Calculated properties

crystal  system  functional  remark  initial-state ΔBE(O 1s) vs. the O mean in the defect-free film [eV]  initial-state O 1s core-level binding energy shift relative to the same atom in the defect-free structure [eV]
amorphous In-Ga oxide (In:Ga = 1:5)  O atom (bonded to 3 Ga; 2.96 Å from the defect) at an O vacancy (charge +2; the missing O was bonded to 3 Ga; nearest metals Ga at 1.8 Å, Ga at 2.3 Å, Ga at 2.4 Å, Ga at 2.5 Å and In at 3.5 Å)  r²SCAN  not checked against measurements; a learned potential made the glass; without the cell's charged background, about 0.2 eV higher per unit of positive charge; with the core hole its sign may differ  0.61  0.52